Calculated properties

MoSSe (Pm)
functional: PBE+D3(BJ)
average interlayer spacing: 6.214 angstrom

ordered SnS0.75Se1.25 (Pm, #6)
functional: PBE+D3(BJ)
average interlayer spacing: 5.944 angstrom

BiSb3Te6 (Cm, #8)
functional: PBE+D3(BJ)
average interlayer spacing: 9.980 angstrom

ordered Mg0.5Cd0.5Cl2 (C2/m, #12)
functional: PBE+D3(BJ)
average interlayer spacing: 5.834 angstrom

PdTa2Se6 (C2/m, #12)
functional: rev-vdW-DF2
average interlayer spacing: 6.201 angstrom

GeP (C2/m)
functional: PBE+D3(BJ)
average interlayer spacing: 5.955 angstrom

ordered Sn0.5Ge0.5Sb2Te4 (Cm, #8)
functional: PBE+D3(BJ)
average interlayer spacing: 13.61 angstrom

TiSnSe4 (P2/m)
functional: PBE+D3(BJ)
average interlayer spacing: 5.837 angstrom

ordered W0.75Mo0.25S2 (Cm, #8)
functional: PBE+D3(BJ)
average interlayer spacing: 6.022 angstrom

Zr3TaSe8 (P2/m)
functional: PBE+D3(BJ)
average interlayer spacing: 6.043 angstrom

TaHfSe4 (C2/m, #12)
functional: PBE+D3(BJ)
average interlayer spacing: 6.095 angstrom

Hf3S2Se2Te2 (C2/m, #12)
functional: rev-vdW-DF2
average interlayer spacing: 6.561 angstrom